{"compound": "C7H9BrCuN", "space_group": "C2/c", "system": "(100) surface, ending in Cu over H", "method": "r2SCAN+rVV10", "isotropic surface stress f (tensile positive) [N/m]": 0.0}
{"compound": "Al7GaO12", "space_group": "R-3", "system": "gallium interstitial (Ga(i))", "method": "DFT-HSE06", "(+3/+1) level relative to the valence band maximum [eV]": 4.92, "(+3/+1) level's depth below the conduction band minimum [eV]": 2.53, "(+1/-1) level relative to the valence band maximum [eV]": 5.64, "(+1/-1) level's depth below the conduction band minimum [eV]": 1.81}